First-principles data

Formula	Case	Method	Remark	Result
Ge(110):H with one H per top Ge	etch step Br2(g) → Br (held as an anion, near the surface but with no covalent bond to it) + Br (on the site's own Ge and its neighbour Ge), with the surface's Ge-Ge (the named bond) parted (the first reaction of Br2 near the Ge-Ge chain bond of (*Ge)(*GeH)2GeBr), surface area of 1.36 nm² per cell	transition-state theory on HSE06-D3(BJ)//r2SCAN+rVV10 with a ωB97M-V cluster correction	r2SCAN+rVV10 missed its lab check on barriers; a lower path may exist; another bond may react more easily	log10 of the rate in s⁻¹ at which a free site reacts over the barrier with the gas at 1 Torr, 25 °C -16.5; log10 of the rate in s⁻¹ at which a free site reacts over the barrier with the gas at 1 Torr, 250 °C -8.5; log10 of the rate in s⁻¹ at which a free site reacts over the barrier with the gas at 1 Torr, 600 °C -4.2; log10 k (k in s⁻¹) at 25 °C, starting from the adsorbed state -10.2; log10 k (k in s⁻¹) at 250 °C, starting from the adsorbed state -0.5; log10 k (k in s⁻¹) at 600 °C, starting from the adsorbed state 4.7
bare α-quartz SiO2(0001) closed by siloxane bridges	etch step (*O)2SiF2 + HCl(g) → (*O)SiClF2 + *OH (HCl breaking the Si-O back bond; once the site has reacted with 2 HF), simulation cell of 1.44 nm²	transition-state theory on r2SCAN+rVV10	this method missed its lab check on barriers	log base 10 of the number of barrier crossings per second per open site from the gas at 25 °C and 1 Torr -13.6; log base 10 of the number of barrier crossings per second per open site from the gas at 250 °C and 1 Torr -6.9; log base 10 of the number of barrier crossings per second per open site from the gas at 600 °C and 1 Torr -3.1; log₁₀ of the surface reaction rate constant k (s⁻¹) from the adsorbed state at 25 °C -8.0; log₁₀ of the surface reaction rate constant k (s⁻¹) from the adsorbed state at 250 °C 0.2
β-Si3N4(0001) with 6.0 NH2 and 6.0 NH per nm²	etch step (*N)2(*NH)SiF + HF(g) → (*N)(*NH)SiF2 + *NH (HF breaking the Si-N back bond (to *N)), 1.50 nm² cell	transition-state theory on ωB97M-V//r2SCAN+rVV10	r2SCAN+rVV10 missed its lab check on barriers	log10 of the rate in s⁻¹ at which a free site reacts over the barrier with the gas at 1 Torr, 250 °C -4.6; log10 of the rate in s⁻¹ at which a free site reacts over the barrier with the gas at 1 Torr, 600 °C -2.0; log10 k (k in s⁻¹) at 25 °C, starting from the adsorbed state -10.2; log10 k (k in s⁻¹) at 250 °C, starting from the adsorbed state -0.6; log10 k (k in s⁻¹) at 600 °C, starting from the adsorbed state 4.5
silicon (100) surface in the 2×1 reconstruction with one chlorine atom at each end of every dimer	etch step (*Si)2(*SiCl)SiCl + HCl(g) → (*Si)2SiCl2 + *SiHCl (HCl breaking the Si-Si dimer bond; doped with As; As in place of a subsurface Si, two bonds from the site), simulation cell of 1.18 nm²	transition-state theory on HSE06-D3(BJ)//r2SCAN+rVV10	r2SCAN+rVV10 missed its lab check on barriers; a lower path may exist; a state is metallic, and so sensitive to the k-mesh; for very heavy doping, and the dopant's effect is uncertain by about 0.1 eV; its electronic state is in doubt	log base 10 of the number of barrier crossings per second per open site from the gas at 25 °C and 1 Torr -26.7; log base 10 of the number of barrier crossings per second per open site from the gas at 250 °C and 1 Torr -14.0; log base 10 of the number of barrier crossings per second per open site from the gas at 600 °C and 1 Torr -7.2; log₁₀ of the surface reaction rate constant k (s⁻¹) from the adsorbed state at 25 °C -21.0; log₁₀ of the surface reaction rate constant k (s⁻¹) from the adsorbed state at 250 °C -7.4